First-principles data

r2SCAN meta-GGA run on La3CoAl3Sn2 [P31m], neutral Al vacancy, 27-atom cell finished: mean outward NN displacement Δr around the defect = 0.033 Å, greatest distance moved by any host atom = 0.385 Å
r²SCAN+D3(BJ) run on TiSnS2Se2 [P-3m1], neutral Ti vacancy, 54-atom cell finished: mean outward NN displacement Δr around the defect = 0.097 Å, greatest distance moved by any host atom = 0.141 Å